{"formula": "silver zinc indium sulfide (Ag2ZnIn2S5)", "sg": "Cm, #8", "case": "(0 1 0) surface plane, 6.0 Å thick film", "xc": "optPBE-vdW", "EA [eV]": 5.07}
{"formula": "uranium iridium silicide (UIrSi3)", "sg": "I4mm, #107", "case": "neutral uranium vacancy (VU), 25-atom supercell", "xc": "DFT (PBEsol)", "average outward displacement of the defect's nearest neighbors [Å]": -0.019, "largest host-atom relaxation distance [Å]": 0.083}
{"formula": "Ti2Ni3PdSi2Ge2", "sg": "C2, #5", "xc": "r2SCAN meta-GGA", "E_form [eV/atom]": -0.49}
{"formula": "cesium tin bromide (CsSn2Br5)", "sg": "I4/mcm, #140", "xc": "DFT (PBEsol)", "E_form [eV/atom]": -1.21}
{"formula": "intermetallic NbRuAu (1 0 0)", "sg": "Cmcm, #63", "case": "4.6 Å thick film", "xc": "HSE06 hybrid DFT", "density of states N(E) averaged over approximately E_F ± 0.2 eV [states/eV per atom]": 0.422}
{"formula": "Pb3SSe2", "sg": "C2/c", "xc": "HSE06 hybrid DFT", "unit-cell parameter a [Å]": 7.475, "b-axis lattice constant [Å]": 12.96, "lattice parameter c [Å]": 7.476}
{"formula": "intermetallic YSc4Pd5", "sg": "P4/mmm, #123", "case": "copper atom occupying a palladium lattice site (CuPd) (site 2 of 3), 1-in-20 replacement", "xc": "r2SCAN meta-GGA", "density of states N(E) averaged over approximately E_F ± 0.4 eV [states/eV per atom]": 0.613}
{"formula": "GeCSi6", "sg": "Cmm2, #35", "xc": "MGGAC", "theoretical E_g [eV]": 0.33}
{"formula": "niobium antimonide (Nb3Sb)", "sg": "Pm-3n, #223", "case": "neutral niobium vacancy (VNb), Nb-rich limit, 32-atom supercell", "xc": "PET-OMat-S (machine-learned potential)", "ΔE_f [eV]": 1.97}
{"formula": "Cd2HgS2Se (1 0 0)", "sg": "Cmc2_1, #36", "case": "6.3 Å thick film", "xc": "HSE06 hybrid DFT", "E_vac − E_VBM [eV]": 6.27}
{"formula": "intermetallic Rh4CuZnGa2", "sg": "P4/mmm, #123", "case": "platinum atom occupying a copper lattice site (PtCu), 1-in-4 replacement", "xc": "r2SCAN meta-GGA", "energy of substitution [eV]": 0.67}
{"formula": "Mg2Y3Au2AgIn", "sg": "Cm, #8", "case": "copper atom occupying a gold lattice site (CuAu), 1-in-6 replacement", "xc": "WC", "remark": "doubtful: it includes the strain energy of another functional's geometry", "energy of substitution [eV]": 1.53}
{"formula": "lanthanum tantalum germanide (LaTaGe)", "sg": "P4/nmm, #129", "case": "(1 0 0) surface plane, 10.1 Å thick film", "xc": "BEEF-vdW", "density of states N(E) averaged over approximately E_F ± 0.2 eV [states/eV per atom]": 1.087}
{"formula": "VSn2S2Se4", "sg": "Cm", "case": "sheet, 1 layer", "xc": "r2SCAN+D3(BJ)", "vacuum work function [eV]": 5.80}
{"formula": "Hg2ZnSTe2", "sg": "Cm", "case": "Se substituting for Te (site 2 of 4), 1 in 12", "xc": "HSE06 hybrid DFT", "theoretical E_gap (HOMO-LUMO) [eV]": 0.150}
{"formula": "Y5Si3", "sg": "P63/mcm", "case": "Ti substituting for Si, 1 in 12", "xc": "DFT (PBEsol)", "energy of substitution [eV]": 3.53}